Calculated properties

Formula & Symmetry & System & Theory & Remark & Surface formation energy [J/m2] \\
\hline
Heusler ScPd2In & Fm-3m & (110) surface, 4.6 Å film & GGA-PBEsol & - & 1.3 \\
Li$_3$SmBi$_2$ (11$\bar{2}$0) surface & P$\bar{3}$m1, No. 164 & thickness t = 4.7 Å & GGA-PBEsol & - & 0.6 \\
W2Cr & I4/mmm & (110) surface, 10.8 Å film & HSEsol & doubtful: it includes the strain energy of another functional's geometry & 3.9 \\
CaMg$_5$Ag$_2$ (010) surface & Immm, No. 71 & thickness t = 13.0 Å & HSE06 hybrid DFT & doubtful: it includes the strain energy of another functional's geometry & 0.7 \\
Fe5Sn & P-3m1 & (10-10) surface, 10.6 Å film & r2SCAN meta-GGA & - & 2.1 \\
AgBi$_2$F$_8$ (110) surface & C2/m, No. 12 & thickness t = 3.5 Å & DFT-LDA & doubtful: it includes the strain energy of another functional's geometry & 0.4 \\
MgTi (101) surface & P4/nmm, No. 129 & thickness t = 13.7 Å & r2SCAN meta-GGA & - & 1.5 \\
CdZn$_4$S$_5$ (100) surface & Imm2, No. 44 & thickness t = 3.8 Å & GGA-PBEsol & - & 0.4 \\